First-principles data

Ga substituting for Si in TiOsRuSi (space group F-43m) (1 in 8) was studied in TPSS, where its calculated energy separation between the highest filled and lowest empty states equals 0.000 eV.

Within DFT-HSE06, O_N (next to 1 Li, 1 Nb and 4 Sc) in NbSc2LiN4 (space group Fmm2, no. 42) (1 in every 16 substituted) is found to have a calculated energy separation between the highest filled and lowest empty states of 0.000 eV.

Within MS2, Bi_Te (next to 6 Pb) in SnPbSeTe (space group R-3m, no. 166) (1 in every 8 substituted) is found to have a calculated energy separation between the highest filled and lowest empty states of 0.000 eV.

Within DFT-HSE06, a neutral Ge-on-P antisite in IrGeP (space group Pmn21) (24-atom cell) is found to have a calculated energy separation between the highest filled and lowest empty states of 0.000 eV.